DFT results

Task: estimate the r2SCAN result for an O atom (bonded to 3 Ga; 3.70 Å from the defect) (the lower in shift of 2 such) at an O vacancy holding one H (charge -1; as H on metal; the missing O was bonded to 4 Ga; nearest metals Ga at 1.4 Å, Ga at 1.8 Å, Ga at 2.3 Å, Ga at 2.5 Å and Ga at 3.3 Å) in amorphous In-Ga oxide (In:Ga = 1:5) (remark: not checked against measurements; a learned potential made the glass; it may ionize in a larger cell; metals trap two of the electrons, and in HSE06 such forms are almost never as stable as charge +1; without the cell's charged background, about 0.2 eV higher per unit of positive charge; with the core hole its sign may differ).
Answer: initial-state O 1s core-level binding energy shift relative to the O average in the defect-free film -1.03 eV and initial-state O 1s core-level binding energy shift relative to the same atom in the defect-free structure -0.06 eV

Task: estimate the r2SCAN result for an O atom (bonded to 2 In and 1 Ga; to 1 In and 2 Ga without the defect; 1.65 Å from the defect) at an O vacancy holding one H (charge +1; as H on metal; the missing O was bonded to 1 In and 2 Ga; nearest metals Ga at 2.0 Å, In at 2.1 Å, Ga at 2.2 Å, Ga at 3.1 Å and In at 3.6 Å) in amorphous In-Ga-Zn oxide (In:Ga:Zn = 1:4:1) (remark: not checked against measurements; a learned potential made the glass; without the cell's charged background, about 0.2 eV higher per unit of positive charge; with the core hole its sign may differ).
Answer: initial-state O 1s core-level binding energy shift relative to the O average in the defect-free film -0.40 eV and initial-state O 1s core-level binding energy shift relative to the same atom in the defect-free structure -0.18 eV

Task: estimate the r2SCAN result for an O atom (bonded to 1 In and 3 Ga; 2.83 Å from the defect) at an O vacancy holding one H (charge +1; as H on metal; the missing O was bonded to 2 In and 1 Ga; nearest metals Ga at 1.9 Å, In at 2.7 Å, Ga at 3.0 Å, Ga at 3.2 Å and In at 3.2 Å) in amorphous In-Ga-O with In:Ga = 1:2 (remark: not checked against measurements; a learned potential made the glass; without the cell's charged background, about 0.2 eV higher per unit of positive charge; with the core hole its sign may differ).
Answer: initial-state O 1s core-level binding energy shift relative to the O average in the defect-free film -0.05 eV and initial-state O 1s core-level binding energy shift relative to the same atom in the defect-free structure -0.04 eV

Q: What does r2SCAN give for an O atom (bonded to 2 In and 2 Zn; to 3 In and 1 Zn without the defect; 1.64 Å from the defect) at an O vacancy (charge +2; the missing O was bonded to 1 In and 3 Zn; nearest metals Zn at 1.9 Å, Zn at 2.3 Å, Zn at 2.4 Å, In at 2.5 Å and In at 3.3 Å) in amorphous In-Zn-O with In:Zn = 2:1 (remark: not checked against measurements; a learned potential made the glass; without the cell's charged background, about 0.2 eV higher per unit of positive charge; with the core hole its sign may differ)?
A: The initial-state O 1s core-level binding energy shift relative to the O average in the defect-free film is 0.78 eV and the initial-state O 1s core-level binding energy shift relative to the same atom in the defect-free structure is 0.55 eV.

Q: What does r2SCAN give for an O atom (bonded to 2 In and 1 Ga; 3.19 Å from the defect) at an O vacancy (charge +2; the missing O was bonded to 1 In and 2 Ga; nearest metals Ga at 2.1 Å, Ga at 2.2 Å, In at 2.3 Å, Ga at 3.2 Å and In at 3.5 Å) in amorphous In-Ga oxide (In:Ga = 2:1) (remark: not checked against measurements; a learned potential made the glass; without the cell's charged background, about 0.2 eV higher per unit of positive charge; with the core hole its sign may differ)?
A: The initial-state O 1s core-level binding energy shift relative to the O average in the defect-free film is -0.54 eV and the initial-state O 1s core-level binding energy shift relative to the same atom in the defect-free structure is 0.18 eV.

Task: estimate the r2SCAN result for an O atom (bonded to 2 Ga and 1 Zn; to 2 Ga and 2 Zn without the defect; 3.95 Å from the defect) at interstitial H (charge +1; as a hydroxyl; nearest metals Zn at 2.4 Å, Zn at 2.4 Å, Zn at 2.4 Å, Zn at 2.7 Å and Ga at 2.7 Å) in amorphous Ga-Zn-O with Ga:Zn = 1:1 (remark: not checked against measurements; a learned potential made the glass; without the cell's charged background, about 0.2 eV higher per unit of positive charge; with the core hole its sign may differ).
Answer: initial-state O 1s core-level binding energy shift relative to the O average in the defect-free film 0.02 eV and initial-state O 1s core-level binding energy shift relative to the same atom in the defect-free structure -0.18 eV

Q: What does r2SCAN give for an O atom (bonded to 3 In and 1 Zn; 3.39 Å from the defect) at an O vacancy (charge 0; the missing O was bonded to 3 In; nearest metals In at 1.6 Å, In at 1.7 Å, In at 2.0 Å and In at 3.8 Å) in amorphous In-Zn-O with In:Zn = 5:1 (remark: not checked against measurements; a learned potential made the glass; with the core hole its sign may differ)?
A: The initial-state O 1s core-level binding energy shift relative to the O average in the defect-free film is 0.18 eV and the initial-state O 1s core-level binding energy shift relative to the same atom in the defect-free structure is 0.15 eV.

Task: estimate the r2SCAN result for an O atom (bonded to 4 Zn; 2.62 Å from the defect) at interstitial H (charge -1; as H on metal; nearest metals Zn at 1.6 Å, Zn at 1.7 Å, Zn at 3.1 Å, Zn at 3.5 Å and Ga at 3.5 Å) in amorphous Ga-Zn-O with Ga:Zn = 1:5 (remark: not checked against measurements; a learned potential made the glass; usually not the lowest form at this charge; includes a lasting rearrangement of the glass; without the cell's charged background, about 0.2 eV higher per unit of positive charge; with the core hole its sign may differ).
Answer: initial-state O 1s core-level binding energy shift relative to the O average in the defect-free film 0.04 eV and initial-state O 1s core-level binding energy shift relative to the same atom in the defect-free structure -0.25 eV

Task: estimate the r2SCAN result for an O atom (bonded to 1 In and 3 Zn; 2.56 Å from the defect) at an O vacancy holding two H (charge 0; as two H on metals; the missing O was bonded to 2 In and 1 Zn; nearest metals Zn at 1.8 Å, In at 1.9 Å, In at 2.4 Å, In at 3.1 Å and Zn at 3.6 Å) in amorphous In-Zn-O with In:Zn = 1:2 (remark: not checked against measurements; a learned potential made the glass; with the core hole its sign may differ).
Answer: initial-state O 1s core-level binding energy shift relative to the O average in the defect-free film 0.21 eV and initial-state O 1s core-level binding energy shift relative to the same atom in the defect-free structure 0.28 eV

Q: What does r2SCAN give for an O atom (bonded to 1 In, 1 Ga and 1 Zn; 3.18 Å from the defect) at an O vacancy with one H 4.2 Å away (charge -1; as H on metal; the missing O was bonded to 2 In, 1 Ga and 1 Zn; the metals nearest to the vacant site are In at 1.6 Å, In at 2.0 Å, Zn at 2.2 Å, Ga at 3.3 Å and Ga at 3.4 Å) in InGaZnO4 with an amorphous structure (remark: not checked against measurements; a learned potential made the glass; metals trap two of the electrons, and in HSE06 such forms are almost never as stable as charge +1; without the cell's charged background, about 0.2 eV higher per unit of positive charge; with the core hole its sign may differ)?
A: The initial-state O 1s core-level binding energy shift relative to the O average in the defect-free film is -0.06 eV and the initial-state O 1s core-level binding energy shift relative to the same atom in the defect-free structure is 0.10 eV.